1. AgRh2Sn4 (10-11) (No. 166), 3.6 Å thick layer: r2SCAN surface energy 0.86 J/m²
2. YScAuAg (F-43m), (110) surface, 9.8 Å film: HSE06 (remark: doubtful: it includes the strain energy of another functional's geometry) surface energy 1.07 J/m²
3. N4TiVZr2 (11-20) (No. 160), 6.2 Å thick layer: HSE03 work function 2.94 eV
4. Ti5Se4 (I4/m), Na substituting for Ti (7-fold site), 20% Na: PBEsol density of states within about 0.4 eV of the Fermi level 0.794 states/eV per atom
5. Al2OTi6, (0001) surface slab, ~9 Å thick, indexed on the ordered crystal's axes, outermost Ti replaced by Sn: HSE06 calculated band gap 0.00 eV
6. CoGaNbRh (No. 119), neutral Nb on the Rh site (NbRh), 32-atom host supercell: HSE06 density of states within about 0.4 eV of the Fermi level 0.308 states/eV per atom
7. MgPd2Ag6 (C2/m), (001) surface, 6.0 Å film: BLYP (remark: doubtful: it includes the strain energy of another functional's geometry) surface energy 0.65 J/m²
8. Co8RhTa3 (No. 10), Ta-site Sc (ScTa) (next to 12 Co), site fraction 1/6: HISS density of states within about 0.4 eV of the Fermi level 0.233 states/eV per atom